Calculated properties

At the r²SCAN+rVV10 level, the (10-11) facet of ThCu2P2 [P-3m1] shows a γ_surf of 0.91 J m⁻².

At the DFT (r2SCAN) level, the (031) surface of farringtonite Mg3(PO4)2 [P21/c] shows a γ_surf of 0.97 J m⁻².

According to r²SCAN+rVV10, the (100) facet of Sc3BBi [Pm-3m] has a γ_surf of 1.29 J m⁻².

According to r²SCAN+rVV10, the (010) facet of MgH2F4 [Fdd2] has a γ_surf of 0.43 J m⁻².

At the r²SCAN+rVV10 level, the (311) facet of spinel MgRh2O4 (remark: may be polar) shows a γ_surf of 2.19 J m⁻².

At the DFT (r2SCAN) level, the (061) facet of AcNiGe2 [Cmcm] (nonmagnetic calculation) shows a γ_surf of 0.84 J m⁻².

At the r²SCAN+rVV10 level, the (001) surface of CsYZn2Se4 [C2/m] shows a γ_surf of 0.22 J m⁻².

At the DFT (r2SCAN) level, the (110) facet of cubic Heusler LuPt2In shows a γ_surf of 1.13 J m⁻².